First-principles data

At the r2SCAN level, YAl2Ge (P4/mmm) shows a shear modulus of 45 GPa and a Young's modulus of 113 GPa.
According to r2SCAN+rVV10, CuBe2AsS (P4/nmm) has a shear modulus of 31 GPa and a Young's modulus of 76 GPa.
According to r2SCAN, double perovskite Ba2NiWO6 has a shear modulus of 76 GPa and a Young's modulus of 195 GPa.
According to r2SCAN, LaB3O6 (P21) has a shear modulus of 113 GPa and a Young's modulus of 274 GPa.